Calculated properties

1. a-HfO2 with a surface OH coverage of 6.7 per nm², bis(dimethylamino)dimethylsilane adsorbed, 1.19 nm² cell: optB88-vdW//r2SCAN+rVV10 (remark: not checked against measurements; one patch of a glass that a learned potential made) molecular ΔE_ads (negative for binding) -1.27 eV
2. clean (110) surface of tungsten, butanethiol adsorbed, 1.13 nm² cell: r2SCAN+rVV10 molecular ΔE_ads (negative for binding) -2.16 eV
3. dried amorphous SiO2, with strained, exposed Si and 1.4 free OH per nm², MoCl5 adsorbed on a full inhibitor layer of aniline (bound by aniline → C6H6N* + H*; 1.4 per nm²), less one molecule per cell,, 1.45 nm² cell: optB88-vdW//r2SCAN+rVV10 (remark: not checked against measurements; one patch of a glass that a learned potential made; the slab has a lower form) molecular ΔE_ads (negative for binding) -1.01 eV
4. bare TiN(100), MoO2Br2 adsorbed on a full inhibitor layer of aniline (bound by aniline → C6H6N* + ½ H2; 4.5 per nm²), 1.78 nm² cell: r2SCAN+rVV10 (remark: not checked against measurements; it binds more strongly between the inhibitors; its electronic state is in doubt) molecular ΔE_ads (negative for binding) -0.44 eV
5. amorphous Si3N4, surface groups: 4.3 NH2/nm² + 4.3 NH/nm², SiH4 adsorbed, 1.16 nm² cell: r2SCAN+rVV10 (remark: not checked against measurements; one patch of a glass that a learned potential made; the slab has a lower form) molecular ΔE_ads (negative for binding) -0.37 eV
6. a-TiO2 with a surface OH coverage of 4.1 per nm², tetrakis(dimethylamido)hafnium adsorbed on a full inhibitor layer of acetic acid (bound by AcOH + OH* → C2H3O2* + H2O; 4.1 per nm²), 1.46 nm² cell: HSE06-D3(BJ)//r2SCAN+rVV10 (remark: not checked against measurements; one patch of a glass that a learned potential made) molecular ΔE_ads (negative for binding) -1.00 eV
7. clean (111) surface of platinum, aniline adsorbed, 1.07 nm² cell: RPBE//r2SCAN+rVV10 (remark: not checked against measurements; its electronic state is in doubt) molecular ΔE_ads (negative for binding) -0.18 eV
8. clean (110) surface of molybdenum, tricarbonyl(trimethylenemethane)ruthenium adsorbed on a full inhibitor layer of 3-hexyne (bound by hexyne → C6H9* + ½ H2; 3.3 per nm²), less one molecule per cell,, 1.54 nm² cell: r2SCAN+rVV10 (remark: not checked against measurements) molecular ΔE_ads (negative for binding) -1.75 eV
9. clean (111) surface of copper, bis(cyclopentadienyl)cobalt adsorbed on a full inhibitor layer of aniline (bound by aniline → C6H6N* + ½ H2; 5.4 per nm²), less one molecule per cell,, 1.48 nm² cell: optB88-vdW//r2SCAN+rVV10 (remark: not checked against measurements) molecular ΔE_ads (negative for binding) -0.96 eV
10. H-passivated Si(100)-2×1 with each dimer atom bonded to one H, Mo(C6H6)2 adsorbed, 1.18 nm² cell: r2SCAN+rVV10 (remark: not checked against measurements; a structure isn't fully relaxed) molecular ΔE_ads (negative for binding) -0.59 eV
11. clean (0001) surface of ruthenium, (1-ethyl-1,4-cyclohexadiene)(ethylbenzene)ruthenium adsorbed on a full inhibitor layer of (dimethylamino)trimethylsilane (bound by SiMe3(NMe2) → SiC5H14N* + ½ H2; 1.9 per nm²), less one molecule per cell,, 1.57 nm² cell: r2SCAN+rVV10 (remark: not checked against measurements) molecular ΔE_ads (negative for binding) -1.73 eV
12. amorphous Al2O3 with 7.2 OH per nm², acetic acid adsorbed, 1.11 nm² cell: optB88-vdW//r2SCAN+rVV10 (remark: not checked against measurements; includes a surface proton's move; one patch of a glass that a learned potential made; the slab has a lower form) molecular ΔE_ads (negative for binding) -1.42 eV
13. disordered RuO2 on Ru(0001) with an OH density of 3.8 nm⁻² (ruthenium native-oxide model), MoOF4 adsorbed, 1.57 nm² cell: RPBE//r2SCAN+rVV10 (remark: not checked against measurements; a structure isn't fully relaxed; its electronic state is in doubt; one patch of a glass that a learned potential made; the reference surface relaxed to a lower form) molecular ΔE_ads (negative for binding) -0.28 eV
14. AlN(0001) with every outermost Al atom capped, 75% by NH2 and 25% by NH3, Hf(NO3)4 adsorbed, 1.00 nm² cell: optB88-vdW//r2SCAN+rVV10 (remark: not checked against measurements; the adsorbed molecule has a nearly broken bond; the polar slab has an unscreened field) molecular ΔE_ads (negative for binding) -0.92 eV
15. a-Ta2O5 with a surface OH coverage of 4.7 per nm², MoCl5 adsorbed on a full inhibitor layer of butylphosphonic acid (bound by BuPO3H2 + OH* → PC4H10O3* + H2O; 4.7 per nm²), less one molecule per cell,, 1.27 nm² cell: rev-vdW-DF2//r2SCAN+rVV10 (remark: not checked against measurements; includes a rearrangement of the surface; one patch of a glass that a learned potential made; the reference layer relaxed to a lower form; the slab has a lower form) molecular ΔE_ads (negative for binding) -0.94 eV
16. wurtzite CoO(0001) with 5.7 bridging OH per nm² (a model of native cobalt oxide), tricarbonyl(trimethylenemethane)ruthenium adsorbed, 1.40 nm² cell: HSE06-D3(BJ)//r2SCAN+rVV10 (remark: not checked against measurements) molecular ΔE_ads (negative for binding) -0.67 eV
17. amorphous WO3 with 4.1 OH per nm² (a model of tungsten's native oxide), trichloro(cyclopentadienyl)hafnium adsorbed, 1.46 nm² cell: optB88-vdW//r2SCAN+rVV10 (remark: not checked against measurements; one patch of a glass that a learned potential made) molecular ΔE_ads (negative for binding) -1.28 eV
18. clean (0001) surface of cobalt, MoCl5 adsorbed on a full inhibitor layer of aniline (bound by aniline → C6H6N* + ½ H2; 2.0 per nm²), less one molecule per cell,, 1.47 nm² cell: rev-vdW-DF2//r2SCAN+rVV10 (remark: not checked against measurements; its electronic state is in doubt) molecular ΔE_ads (negative for binding) -4.10 eV
19. NiAl (110), bare, bis(cyclopentadienyl)ruthenium adsorbed, 0.92 nm² cell: rev-vdW-DF2//r2SCAN+rVV10 (remark: not checked against measurements) molecular ΔE_ads (negative for binding) -0.58 eV